Sr2MnWO6 (Fm-3m): theory against experiment

Density: calculated: DFT (PBEsol) 6.977 g/cm³ | experiment: 6.59 g/cm³ (cubic, (NH4)3FeF6 type, calculated from lattice constant)
Lattice constant a: calculated: DFT (PBEsol) 7.86 Å | experiment: 8.01 Å (cubic, (NH4)3FeF6 type)